Computed values

Task: estimate the harmonic transition-state theory on optB88-vdW//rev-vdW-DF2 result for H2O* → OH* + H* on Ru(0001) precovered with 2.9 PF3/nm² (A = 1.02 nm²) (remark: the same calculation in rev-vdW-DF2 missed its lab check on clean surfaces' barriers; any barrier to entering the layer is left out).
Answer: base-10 logarithm of the reaction probability per incident gas molecule at 300 °C, if not blocked by the layer -3.6

Q: What does harmonic transition-state theory on RPBE//rev-vdW-DF2 give for the reaction MoCp(CO)2(NO)* → Mo(cyclo[CCHCHCHCH])(CO)2(NO)* + H* on Mo(321) precovered with 10.8 H per nm² (A = 1.67 nm²) (remark: may be too fast, as any rise to the separated fragments isn't counted)?
A: The base-10 logarithm of the reaction probability per incident gas molecule at 300 °C, if not blocked by the layer is -10.5.